{"formula": "adsorbed rhodium cluster of 3 atoms on clean IrO2(110)", "case": "energetically preferred 3D or upright adsorption geometry", "xc": "r²SCAN+rVV10", "remark": "may include a change of the surface itself; the heaped form may be barely stable, or a saddle; the thin slab distorts", "shortest Rh-Rh distance within the cluster [Å]": 2.36, "shortest distance to a surface O atom [Å]": 2.15, "net Bader charge on the cluster [e]": 1.11, "net Hirshfeld spin moment on the cluster [μB]": 4.4, "adhesion energy against the free cluster frozen in this shape (positive if bound) [eV]": 5.92}